Computed values

Compound & Symmetry & System & Functional & Mean outward shift of the defect site's first shell of neighbours [Å] & Largest shift of a host atom [Å] \\
\hline
orthorhombic In3AlP3As & Pmm2, No. 25 & neutral P-on-Al antisite defect (P_Al), simulation box of 32 atoms & r²SCAN & 0.017 & 0.222 \\
tetragonal Ni4CuAl3 & P4/mmm, No. 123 & neutral Ni-on-Cu antisite defect (Ni_Cu), simulation box of 32 atoms & r²SCAN & -0.009 & 0.019 \\